Relaxed structures from a DFT study of Ir(hfac)(CO)2 adsorbed on Ir(211) precovered with 5.5 H per nm²

They can include metastable forms and reference structures, such as a clean host or a free molecule. Learned potentials proposed many of the starting structures, and made any amorphous part.

A slab (C7F6H11Ir121O4), relaxed in rev-vdW-DF2 with the first 60 atoms held:
149
Lattice="13.643 0 0 -2.7286 13.3674 0 0 0 25" pbc="T T F"
Ir 6.822 0 6
Ir -0.273 1.337 6
Ir 6.276 2.674 6
Ir -0.819 4.01 6
Ir 5.73 5.347 6
Ir -1.364 6.684 6
Ir 5.184 8.02 6
Ir -1.91 9.357 6
Ir 4.639 10.694 6
Ir -2.456 12.031 6
Ir 2.183 0.446 6.788
Ir 8.732 1.782 6.788
Ir 1.637 3.119 6.788
Ir 8.186 4.456 6.788
Ir 1.091 5.792 6.788
Ir 7.64 7.129 6.788
Ir 0.546 8.466 6.788
Ir 7.094 9.803 6.788
Ir 0 11.139 6.788
Ir 6.549 12.476 6.788
Ir 11.187 0.891 7.575
Ir 4.093 2.228 7.575
Ir 10.642 3.565 7.575
Ir 3.547 4.901 7.575
Ir 10.096 6.238 7.575
Ir 3.002 7.575 7.575
Ir 9.55 8.912 7.575
Ir 2.456 10.248 7.575
Ir 9.004 11.585 7.575
Ir 1.91 12.922 7.575
Ir 0 0 8.363
Ir 6.549 1.337 8.363
Ir -0.546 2.674 8.363
Ir 6.003 4.01 8.363
Ir -1.091 5.347 8.363
Ir 5.457 6.684 8.363
Ir -1.637 8.02 8.363
Ir 4.912 9.357 8.363
Ir -2.183 10.694 8.363
Ir 4.366 12.031 8.363
Ir 9.004 0.446 9.151
Ir 1.91 1.782 9.151
Ir 8.459 3.119 9.151
Ir 1.364 4.456 9.151
Ir 7.913 5.792 9.151
Ir 0.819 7.129 9.151
Ir 7.367 8.466 9.151
Ir 0.273 9.803 9.151
Ir 6.822 11.139 9.151
Ir -0.273 12.476 9.151
Ir 4.366 0.891 9.938
Ir 10.914 2.228 9.938
Ir 3.82 3.565 9.938
Ir 10.369 4.901 9.938
Ir 3.274 6.238 9.938
Ir 9.823 7.575 9.938
Ir 2.729 8.912 9.938
Ir 9.277 10.248 9.938
Ir 2.183 11.585 9.938
Ir 8.732 12.922 9.938
Ir 13.353 1.331 10.71
Ir 6.247 2.663 10.723
Ir 12.797 4.001 10.711
Ir 5.699 5.34 10.72
Ir 12.251 6.676 10.711
Ir 5.153 8.015 10.713
Ir 11.705 9.35 10.71
Ir 4.618 10.679 10.692
Ir 11.161 12.027 10.712
Ir 4.061 13.364 10.717
Ir 2.162 0.442 11.461
Ir 8.699 1.775 11.471
Ir 1.609 3.111 11.482
Ir 8.146 4.447 11.467
Ir 1.062 5.785 11.471
Ir 7.597 7.121 11.468
Ir 0.523 8.454 11.453
Ir 7.07 9.799 11.46
Ir -0.029 11.134 11.466
Ir 6.509 12.474 11.473
Ir 11.188 0.888 12.274
Ir 4.104 2.223 12.276
Ir 10.654 3.565 12.274
Ir 3.545 4.902 12.282
Ir 10.102 6.241 12.27
Ir 2.997 7.603 12.3
Ir 9.56 8.913 12.269
Ir 2.457 10.253 12.286
Ir 9.017 11.589 12.271
Ir 1.9 12.915 12.288
Ir 6.568 1.335 13.13
Ir 13.097 2.663 13.106
Ir 6.035 3.999 13.145
Ir 12.545 5.343 13.098
Ir 5.483 6.702 13.143
Ir 12.002 8.009 13.11
Ir 4.926 9.368 13.095
Ir -2.17 10.697 13.12
Ir 4.362 12.003 13.106
Ir -2.718 13.359 13.12
Ir 8.985 0.423 13.828
Ir 1.872 1.782 13.806
Ir 8.465 3.134 13.786
Ir 1.3 4.421 13.795
Ir 7.912 5.795 13.784
Ir 0.763 7.159 13.795
Ir 7.359 8.474 13.782
Ir 0.216 9.769 13.752
Ir 6.814 11.121 13.781
Ir -0.314 12.444 13.767
Ir 3.728 3.563 14.538
Ir 9.207 10.233 14.549
Ir 2.117 11.567 14.532
Ir 10.841 2.209 14.552
Ir 10.295 4.889 14.557
Ir 3.194 6.231 14.569
Ir 9.747 7.562 14.553
Ir 2.693 8.929 14.603
Ir 8.656 12.898 14.555
Ir 4.242 0.877 14.682
H 5.471 3.788 14.84
H 4.87 6.679 14.842
H 1.446 5.911 15.059
H 2.791 1.388 15.434
Ir 4.002 13.338 15.402
H 11.602 0.968 15.617
H 11.071 3.649 15.61
H 10.515 6.328 15.618
H 9.971 8.995 15.616
H 9.428 11.676 15.616
H 3.73 4.944 15.693
O 1.724 10.993 16.448
C 4.977 0.514 16.492
C 7.658 1.171 16.511
C 3.52 9.344 16.567
C 2.105 9.715 16.551
O 4.629 11.549 16.628
C 4.588 10.317 16.772
F 6.179 8.504 16.917
F -0.128 8.962 16.932
H 3.748 8.373 17.016
O 8.162 1.877 17.272
C 1.133 8.898 17.411
F 6.909 10.515 17.37
F 1.486 7.593 17.495
C 5.849 9.705 17.457
O 4.729 0.544 17.64
F 1.118 9.395 18.671
F 5.572 9.499 18.768

A slab (C7F6H11Ir121O4), relaxed in rev-vdW-DF2 with the first 60 atoms held:
149
Lattice="13.643 0 0 -2.7286 13.3674 0 0 0 25" pbc="T T F"
Ir 6.822 0 6
Ir -0.273 1.337 6
Ir 6.276 2.674 6
Ir -0.819 4.01 6
Ir 5.73 5.347 6
Ir -1.364 6.684 6
Ir 5.184 8.02 6
Ir -1.91 9.357 6
Ir 4.639 10.694 6
Ir -2.456 12.031 6
Ir 2.183 0.446 6.788
Ir 8.732 1.782 6.788
Ir 1.637 3.119 6.788
Ir 8.186 4.456 6.788
Ir 1.091 5.792 6.788
Ir 7.64 7.129 6.788
Ir 0.546 8.466 6.788
Ir 7.094 9.803 6.788
Ir 0 11.139 6.788
Ir 6.549 12.476 6.788
Ir 11.187 0.891 7.575
Ir 4.093 2.228 7.575
Ir 10.642 3.565 7.575
Ir 3.547 4.901 7.575
Ir 10.096 6.238 7.575
Ir 3.002 7.575 7.575
Ir 9.55 8.912 7.575
Ir 2.456 10.248 7.575
Ir 9.004 11.585 7.575
Ir 1.91 12.922 7.575
Ir 0 0 8.363
Ir 6.549 1.337 8.363
Ir -0.546 2.674 8.363
Ir 6.003 4.01 8.363
Ir -1.091 5.347 8.363
Ir 5.457 6.684 8.363
Ir -1.637 8.02 8.363
Ir 4.912 9.357 8.363
Ir -2.183 10.694 8.363
Ir 4.366 12.031 8.363
Ir 9.004 0.446 9.151
Ir 1.91 1.782 9.151
Ir 8.459 3.119 9.151
Ir 1.364 4.456 9.151
Ir 7.913 5.792 9.151
Ir 0.819 7.129 9.151
Ir 7.367 8.466 9.151
Ir 0.273 9.803 9.151
Ir 6.822 11.139 9.151
Ir -0.273 12.476 9.151
Ir 4.366 0.891 9.938
Ir 10.914 2.228 9.938
Ir 3.82 3.565 9.938
Ir 10.369 4.901 9.938
Ir 3.274 6.238 9.938
Ir 9.823 7.575 9.938
Ir 2.729 8.912 9.938
Ir 9.277 10.248 9.938
Ir 2.183 11.585 9.938
Ir 8.732 12.922 9.938
Ir 13.352 1.33 10.708
Ir 6.246 2.663 10.725
Ir 12.795 3.999 10.712
Ir 5.698 5.339 10.722
Ir 12.249 6.677 10.712
Ir 5.154 8.015 10.713
Ir 11.705 9.351 10.709
Ir 4.618 10.679 10.692
Ir 11.16 12.027 10.711
Ir 4.062 13.365 10.716
Ir 2.161 0.442 11.46
Ir 8.699 1.777 11.475
Ir 1.605 3.107 11.477
Ir 8.146 4.447 11.469
Ir 1.052 5.783 11.473
Ir 7.598 7.118 11.471
Ir 0.518 8.455 11.451
Ir 7.071 9.799 11.459
Ir -0.031 11.135 11.466
Ir 6.51 12.475 11.472
Ir 11.189 0.889 12.273
Ir 4.104 2.222 12.277
Ir 10.653 3.566 12.28
Ir 3.544 4.903 12.28
Ir 10.103 6.24 12.277
Ir 3.001 7.607 12.293
Ir 9.561 8.914 12.268
Ir 2.456 10.255 12.283
Ir 9.015 11.589 12.271
Ir 1.899 12.916 12.289
Ir 6.564 1.334 13.132
Ir 13.099 2.657 13.107
Ir 6.033 3.999 13.147
Ir -1.064 5.354 13.136
Ir 12.001 8.018 13.112
Ir 4.928 9.369 13.095
Ir -2.169 10.695 13.121
Ir 4.362 12.004 13.106
Ir -2.718 13.362 13.121
Ir 5.48 6.704 13.152
Ir 8.981 0.42 13.825
Ir 1.872 1.784 13.808
Ir 8.459 3.134 13.787
Ir 1.331 4.451 13.783
Ir 7.907 5.794 13.785
Ir 0.807 7.143 13.784
Ir 7.354 8.473 13.78
Ir 0.219 9.767 13.751
Ir 6.813 11.121 13.781
Ir -0.313 12.446 13.767
Ir 3.718 3.574 14.538
Ir 3.161 6.223 14.53
Ir 9.205 10.233 14.548
Ir 2.117 11.566 14.533
Ir 10.83 2.193 14.554
Ir 10.293 4.888 14.585
Ir 9.731 7.574 14.555
Ir 2.688 8.92 14.602
Ir 8.654 12.898 14.553
Ir 4.246 0.88 14.681
H 5.469 3.816 14.837
H 12.068 5.254 14.804
H 4.871 6.677 14.834
H 2.796 1.413 15.429
Ir 4.004 13.334 15.404
H 11.592 0.964 15.627
H 9.963 8.996 15.625
H 9.426 11.676 15.614
H 10.879 3.589 15.689
H 3.653 4.938 15.698
H 10.315 6.31 15.693
O 1.721 10.988 16.447
C 4.977 0.513 16.492
C 7.662 1.16 16.52
C 2.096 9.707 16.547
C 3.51 9.331 16.57
O 4.623 11.533 16.63
C 4.58 10.301 16.773
F 6.171 8.487 16.914
F -0.142 8.967 16.917
H 3.733 8.359 17.019
O 8.169 1.861 17.282
C 1.119 8.886 17.395
F 6.9 10.497 17.372
F 1.46 7.576 17.457
C 5.841 9.686 17.457
O 4.727 0.541 17.639
F 1.107 9.363 18.663
F 5.565 9.476 18.768

A slab (C7F6H11Ir121O4), relaxed in rev-vdW-DF2 with the first 60 atoms held:
149
Lattice="13.643 0 0 -2.7286 13.3674 0 0 0 25" pbc="T T F"
Ir 6.822 0 6
Ir -0.273 1.337 6
Ir 6.276 2.674 6
Ir -0.819 4.01 6
Ir 5.73 5.347 6
Ir -1.364 6.684 6
Ir 5.184 8.02 6
Ir -1.91 9.357 6
Ir 4.639 10.694 6
Ir -2.456 12.031 6
Ir 2.183 0.446 6.788
Ir 8.732 1.782 6.788
Ir 1.637 3.119 6.788
Ir 8.186 4.456 6.788
Ir 1.091 5.792 6.788
Ir 7.64 7.129 6.788
Ir 0.546 8.466 6.788
Ir 7.094 9.803 6.788
Ir 0 11.139 6.788
Ir 6.549 12.476 6.788
Ir 11.187 0.891 7.575
Ir 4.093 2.228 7.575
Ir 10.642 3.565 7.575
Ir 3.547 4.901 7.575
Ir 10.096 6.238 7.575
Ir 3.002 7.575 7.575
Ir 9.55 8.912 7.575
Ir 2.456 10.248 7.575
Ir 9.004 11.585 7.575
Ir 1.91 12.922 7.575
Ir 0 0 8.363
Ir 6.549 1.337 8.363
Ir -0.546 2.674 8.363
Ir 6.003 4.01 8.363
Ir -1.091 5.347 8.363
Ir 5.457 6.684 8.363
Ir -1.637 8.02 8.363
Ir 4.912 9.357 8.363
Ir -2.183 10.694 8.363
Ir 4.366 12.031 8.363
Ir 9.004 0.446 9.151
Ir 1.91 1.782 9.151
Ir 8.459 3.119 9.151
Ir 1.364 4.456 9.151
Ir 7.913 5.792 9.151
Ir 0.819 7.129 9.151
Ir 7.367 8.466 9.151
Ir 0.273 9.803 9.151
Ir 6.822 11.139 9.151
Ir -0.273 12.476 9.151
Ir 4.366 0.891 9.938
Ir 10.914 2.228 9.938
Ir 3.82 3.565 9.938
Ir 10.369 4.901 9.938
Ir 3.274 6.238 9.938
Ir 9.823 7.575 9.938
Ir 2.729 8.912 9.938
Ir 9.277 10.248 9.938
Ir 2.183 11.585 9.938
Ir 8.732 12.922 9.938
Ir 6.789 0.001 10.719
Ir 13.353 1.329 10.707
Ir 6.248 2.667 10.725
Ir 12.796 3.998 10.71
Ir 5.699 5.341 10.717
Ir 12.248 6.675 10.713
Ir 5.153 8.014 10.713
Ir 11.703 9.351 10.71
Ir 4.617 10.679 10.693
Ir 11.158 12.028 10.709
Ir 2.16 0.44 11.458
Ir 8.7 1.779 11.475
Ir 1.604 3.105 11.475
Ir 8.156 4.452 11.462
Ir 1.052 5.785 11.47
Ir 7.602 7.118 11.474
Ir 0.51 8.453 11.461
Ir 7.072 9.796 11.46
Ir -0.032 11.133 11.465
Ir 6.51 12.476 11.471
Ir 11.187 0.89 12.274
Ir 4.106 2.222 12.278
Ir 10.655 3.566 12.28
Ir 3.547 4.901 12.276
Ir 10.103 6.24 12.28
Ir 3 7.607 12.298
Ir 9.56 8.912 12.275
Ir 2.455 10.256 12.283
Ir 9.016 11.589 12.269
Ir 1.897 12.918 12.289
Ir 6.556 1.348 13.141
Ir 13.096 2.657 13.105
Ir 6.009 4.001 13.117
Ir -1.053 5.34 13.143
Ir 5.484 6.699 13.149
Ir -1.621 8.016 13.135
Ir 4.923 9.374 13.091
Ir -2.173 10.7 13.12
Ir 4.364 12.007 13.109
Ir -2.715 13.362 13.123
Ir 8.975 0.422 13.823
Ir 1.872 1.78 13.804
Ir 8.434 3.141 13.783
Ir 1.347 4.445 13.784
Ir 7.891 5.781 13.785
Ir 0.831 7.134 13.79
Ir 7.344 8.474 13.779
Ir 0.233 9.78 13.754
Ir 6.808 11.12 13.78
Ir -0.31 12.443 13.767
Ir 3.73 3.573 14.526
Ir 3.186 6.209 14.534
Ir 9.186 10.245 14.549
Ir 2.123 11.571 14.534
Ir 10.818 2.194 14.551
Ir 10.276 4.871 14.581
Ir 9.723 7.568 14.58
Ir 2.695 8.921 14.606
Ir 8.649 12.9 14.551
Ir 4.248 0.895 14.683
H 12.041 5.259 14.808
H 4.888 6.722 14.826
H 11.486 7.893 14.811
H 2.77 1.362 15.424
Ir 4.005 13.34 15.405
H 11.581 0.967 15.623
H 9.416 11.678 15.621
H 10.859 3.584 15.695
H 3.809 4.951 15.669
H 10.16 6.253 15.731
H 9.744 8.97 15.699
O 1.726 10.992 16.448
C 4.977 0.533 16.495
C 7.667 1.161 16.524
C 2.101 9.711 16.548
C 3.515 9.337 16.573
O 4.624 11.542 16.633
C 4.583 10.31 16.777
F 6.178 8.5 16.915
F -0.138 8.969 16.912
H 3.739 8.367 17.025
O 8.179 1.855 17.29
C 1.123 8.891 17.396
F 6.903 10.511 17.376
F 1.465 7.582 17.463
C 5.845 9.697 17.46
O 4.732 0.561 17.642
F 1.103 9.372 18.661
F 5.57 9.485 18.77

A slab (C7F6H11Ir121O4), relaxed in rev-vdW-DF2 with the first 60 atoms held:
149
Lattice="13.643 0 0 -2.7286 13.3674 0 0 0 25" pbc="T T F"
Ir 6.822 0 6
Ir -0.273 1.337 6
Ir 6.276 2.674 6
Ir -0.819 4.01 6
Ir 5.73 5.347 6
Ir -1.364 6.684 6
Ir 5.184 8.02 6
Ir -1.91 9.357 6
Ir 4.639 10.694 6
Ir -2.456 12.031 6
Ir 2.183 0.446 6.788
Ir 8.732 1.782 6.788
Ir 1.637 3.119 6.788
Ir 8.186 4.456 6.788
Ir 1.091 5.792 6.788
Ir 7.64 7.129 6.788
Ir 0.546 8.466 6.788
Ir 7.094 9.803 6.788
Ir 0 11.139 6.788
Ir 6.549 12.476 6.788
Ir 11.187 0.891 7.575
Ir 4.093 2.228 7.575
Ir 10.642 3.565 7.575
Ir 3.547 4.901 7.575
Ir 10.096 6.238 7.575
Ir 3.002 7.575 7.575
Ir 9.55 8.912 7.575
Ir 2.456 10.248 7.575
Ir 9.004 11.585 7.575
Ir 1.91 12.922 7.575
Ir 0 0 8.363
Ir 6.549 1.337 8.363
Ir -0.546 2.674 8.363
Ir 6.003 4.01 8.363
Ir -1.091 5.347 8.363
Ir 5.457 6.684 8.363
Ir -1.637 8.02 8.363
Ir 4.912 9.357 8.363
Ir -2.183 10.694 8.363
Ir 4.366 12.031 8.363
Ir 9.004 0.446 9.151
Ir 1.91 1.782 9.151
Ir 8.459 3.119 9.151
Ir 1.364 4.456 9.151
Ir 7.913 5.792 9.151
Ir 0.819 7.129 9.151
Ir 7.367 8.466 9.151
Ir 0.273 9.803 9.151
Ir 6.822 11.139 9.151
Ir -0.273 12.476 9.151
Ir 4.366 0.891 9.938
Ir 10.914 2.228 9.938
Ir 3.82 3.565 9.938
Ir 10.369 4.901 9.938
Ir 3.274 6.238 9.938
Ir 9.823 7.575 9.938
Ir 2.729 8.912 9.938
Ir 9.277 10.248 9.938
Ir 2.183 11.585 9.938
Ir 8.732 12.922 9.938
Ir 13.352 1.33 10.707
Ir 6.249 2.663 10.723
Ir 12.796 3.998 10.71
Ir 5.7 5.34 10.716
Ir 12.248 6.676 10.713
Ir 5.153 8.014 10.712
Ir 11.704 9.354 10.713
Ir 4.616 10.677 10.691
Ir 11.159 12.027 10.709
Ir 4.059 13.364 10.72
Ir 2.159 0.438 11.457
Ir 8.694 1.775 11.48
Ir 1.604 3.107 11.468
Ir 8.156 4.451 11.463
Ir 1.051 5.782 11.47
Ir 7.602 7.117 11.475
Ir 0.508 8.452 11.462
Ir 7.073 9.796 11.46
Ir -0.03 11.132 11.466
Ir 6.509 12.474 11.472
Ir 11.191 0.89 12.271
Ir 4.108 2.228 12.271
Ir 10.655 3.565 12.278
Ir 3.55 4.906 12.266
Ir 10.102 6.24 12.279
Ir 3.001 7.6 12.297
Ir 9.562 8.912 12.276
Ir 2.458 10.253 12.284
Ir 9.017 11.589 12.269
Ir 1.896 12.923 12.304
Ir 0.017 -0.001 13.127
Ir 13.097 2.66 13.111
Ir 6.009 4.001 13.109
Ir -1.058 5.34 13.139
Ir -1.621 8.018 13.136
Ir 4.924 9.372 13.088
Ir -2.167 10.705 13.123
Ir 4.364 12.003 13.107
Ir 6.564 1.347 13.159
Ir 5.482 6.695 13.151
Ir 8.982 0.419 13.822
Ir 1.897 1.759 13.778
Ir 8.436 3.142 13.784
Ir 1.34 4.433 13.78
Ir 7.892 5.78 13.786
Ir 0.829 7.129 13.788
Ir 7.345 8.472 13.778
Ir 0.239 9.778 13.753
Ir 6.809 11.118 13.781
Ir -0.313 12.472 13.783
Ir 10.818 2.192 14.55
Ir 3.702 3.556 14.536
Ir 3.182 6.199 14.532
Ir 9.187 10.243 14.549
Ir 2.107 11.561 14.543
Ir 10.276 4.87 14.581
Ir 9.723 7.567 14.58
Ir 2.702 8.906 14.595
Ir 8.652 12.899 14.55
Ir 4.261 0.885 14.677
H 12.04 5.26 14.805
H 4.888 6.701 14.827
H 11.487 7.892 14.812
Ir 4.031 13.301 15.412
H 11.588 0.969 15.62
H 9.418 11.676 15.621
H 4.313 2.402 15.687
H 10.863 3.583 15.693
H 3.787 4.92 15.678
H 10.16 6.253 15.731
H 9.745 8.97 15.7
O 1.706 10.925 16.447
C 4.994 0.284 16.466
C 2.106 9.654 16.543
C 7.631 1.149 16.552
C 3.526 9.296 16.563
O 4.656 11.494 16.618
C 4.597 10.262 16.769
F 6.185 8.446 16.913
F -0.118 8.873 16.916
H 3.754 8.323 17.007
O 8.111 1.874 17.309
C 1.145 8.815 17.394
F 6.913 10.451 17.391
F 1.509 7.511 17.456
C 5.851 9.642 17.462
O 4.663 0.241 17.592
F 1.124 9.291 18.661
F 5.562 9.424 18.768

A slab (C7F6H11Ir121O4), relaxed in rev-vdW-DF2 with the first 60 atoms held:
149
Lattice="13.643 0 0 -2.7286 13.3674 0 0 0 30" pbc="T T F"
Ir 6.822 0 6
Ir -0.273 1.337 6
Ir 6.276 2.674 6
Ir -0.819 4.01 6
Ir 5.73 5.347 6
Ir -1.364 6.684 6
Ir 5.184 8.02 6
Ir -1.91 9.357 6
Ir 4.639 10.694 6
Ir -2.456 12.031 6
Ir 2.183 0.446 6.788
Ir 8.732 1.782 6.788
Ir 1.637 3.119 6.788
Ir 8.186 4.456 6.788
Ir 1.091 5.792 6.788
Ir 7.64 7.129 6.788
Ir 0.546 8.466 6.788
Ir 7.094 9.803 6.788
Ir 0 11.139 6.788
Ir 6.549 12.476 6.788
Ir 11.187 0.891 7.575
Ir 4.093 2.228 7.575
Ir 10.642 3.565 7.575
Ir 3.547 4.901 7.575
Ir 10.096 6.238 7.575
Ir 3.002 7.575 7.575
Ir 9.55 8.912 7.575
Ir 2.456 10.248 7.575
Ir 9.004 11.585 7.575
Ir 1.91 12.922 7.575
Ir 0 0 8.363
Ir 6.549 1.337 8.363
Ir -0.546 2.674 8.363
Ir 6.003 4.01 8.363
Ir -1.091 5.347 8.363
Ir 5.457 6.684 8.363
Ir -1.637 8.02 8.363
Ir 4.912 9.357 8.363
Ir -2.183 10.694 8.363
Ir 4.366 12.031 8.363
Ir 9.004 0.446 9.151
Ir 1.91 1.782 9.151
Ir 8.459 3.119 9.151
Ir 1.364 4.456 9.151
Ir 7.913 5.792 9.151
Ir 0.819 7.129 9.151
Ir 7.367 8.466 9.151
Ir 0.273 9.803 9.151
Ir 6.822 11.139 9.151
Ir -0.273 12.476 9.151
Ir 4.366 0.891 9.938
Ir 10.914 2.228 9.938
Ir 3.82 3.565 9.938
Ir 10.369 4.901 9.938
Ir 3.274 6.238 9.938
Ir 9.823 7.575 9.938
Ir 2.729 8.912 9.938
Ir 9.277 10.248 9.938
Ir 2.183 11.585 9.938
Ir 8.732 12.922 9.938
Ir 13.342 1.332 10.716
Ir 6.248 2.669 10.716
Ir 12.797 4.005 10.716
Ir 5.702 5.343 10.717
Ir 12.251 6.68 10.716
Ir 5.156 8.016 10.716
Ir 11.705 9.353 10.717
Ir 4.611 10.689 10.716
Ir 11.16 12.026 10.717
Ir 4.065 13.363 10.716
Ir 2.15 0.439 11.462
Ir 8.699 1.776 11.463
Ir 1.605 3.113 11.463
Ir 8.153 4.45 11.463
Ir 1.059 5.786 11.462
Ir 7.607 7.123 11.463
Ir 0.513 8.46 11.462
Ir 7.062 9.797 11.463
Ir -0.033 11.133 11.463
Ir 6.516 12.47 11.463
Ir 11.198 0.894 12.276
Ir 4.103 2.23 12.276
Ir 10.652 3.567 12.276
Ir 3.557 4.904 12.277
Ir 10.106 6.241 12.276
Ir 3.012 7.577 12.275
Ir 9.561 8.914 12.276
Ir 2.466 10.25 12.276
Ir 9.015 11.587 12.276
Ir 1.92 12.924 12.275
Ir 0.006 0.002 13.122
Ir 6.554 1.339 13.121
Ir -0.541 2.676 13.122
Ir 6.007 4.012 13.121
Ir -1.087 5.348 13.117
Ir 5.462 6.686 13.122
Ir -1.632 8.022 13.123
Ir 4.917 9.359 13.121
Ir -2.177 10.696 13.122
Ir 4.371 12.032 13.121
Ir 8.97 0.44 13.779
Ir 1.876 1.776 13.78
Ir 8.424 3.112 13.778
Ir 1.331 4.45 13.777
Ir 7.877 5.787 13.778
Ir 0.785 7.124 13.778
Ir 7.333 8.46 13.779
Ir 0.24 9.796 13.78
Ir 6.788 11.134 13.779
Ir -0.306 12.47 13.779
Ir 10.262 4.88 14.55
Ir 2.083 11.567 14.549
Ir 4.264 0.871 14.552
Ir 10.812 2.209 14.552
Ir 3.718 3.544 14.552
Ir 3.172 6.219 14.554
Ir 9.72 7.555 14.552
Ir 2.629 8.892 14.552
Ir 9.176 10.229 14.552
Ir 8.63 12.902 14.551
H 11.562 0.97 15.622
H 4.468 2.305 15.623
H 11.008 3.64 15.626
H 3.902 4.974 15.633
H 10.445 6.313 15.629
H 3.375 7.652 15.628
H 9.924 8.987 15.623
H 2.854 10.323 15.607
H 9.378 11.662 15.623
H 2.286 13.001 15.622
F -0.715 5.95 16.804
F 0.819 4.437 17.179
H 0.014 8.081 17.463
F 0.239 10.421 17.626
C 0.058 5.388 17.76
C 0.744 7.786 18.212
F 2.275 10.909 18.259
C 0.932 6.43 18.479
F -0.758 4.782 18.65
C 1.146 10.261 18.615
C 1.444 8.778 18.9
O 1.742 5.895 19.306
F 0.658 10.853 19.726
O 2.332 8.63 19.803
Ir 3.021 6.867 20.565
C 3.62 5.266 21.26
O 3.988 4.261 21.688
C 4.164 7.752 21.71
O 4.865 8.312 22.433
